Simulation summary

| Compound | Theory | r2SCAN electron-phonon resistivity at room temperature in the lowest-resistivity direction [μΩ-cm] | Ratio of the largest to the smallest principal resistivity calculated with r2SCAN | ρph(77 K) from Ziman's formula with r2SCAN [μΩ-cm] | Phonon-limited temperature coefficient of resistivity α (r2SCAN, 300 K) [% per K] | r2SCAN Drude scattering time τ at room temperature [fs] | r2SCAN plasma frequency [eV] |
|---|---|---|---|---|---|---|---|
| Heusler Ru2VGa | r²SCAN | 24.28 | 1 | 2.84 | 0.378 | 44.2 | 2.14 |